Computed values

DFT-r2SCAN predicts that sodium silver oxide (NaAgO₂) (space group C2/c) (remark: the crystal is unstable) has a decomposition energy per O₂ released of 0.54 eV per molecule.

r2SCAN+U predicts that strontium lanthanum iron oxide (SrLaFe₂O₆) (space group R-3) has a decomposition energy per O₂ released of 1.52 eV per molecule and a first-stage gravimetric O₂ release capacity of 1.8 %.

r2SCAN+U predicts that cerium uranium oxide (CeU₂O₆) (space group P-3m1) (species: O2) has a decomposition energy per O₂ released of 8.08 eV per molecule and a first-stage gravimetric O₂ release capacity of 1.0 %.

DFT-r2SCAN gives double perovskite Sr₂CrOsO₆ (space group R-3) a decomposition energy per O₂ released of 4.68 eV per molecule and a first-stage gravimetric O₂ release capacity of 6.2 %.